We ran HSE06 hybrid DFT on zinc silicate phase III ((010) plane strained biaxially by -0.5%) and found that its computed smallest valence-to-conduction band gap at the same k-point is 4.713 eV. As measured, unstrained Zn2SiO4 (willemite, R-3) has a band gap of 5.4 eV.